- VSbO5 (C2/c), interstitial H atom (H(i)): the study of a defect (r²SCAN+rVV10, against HSE06's band edges) defect formation energy of the +1 hydrogen interstitial at the valence band edge with respect to gaseous H2 -2.81 eV
- Tl2Re3Se6 (thallium rhenium selenide) (C2/c), interstitial H atom (H(i)): r²SCAN, against HSE06's band edges defect formation energy of the +1 hydrogen interstitial at the valence band edge with respect to gaseous H2 0.91 eV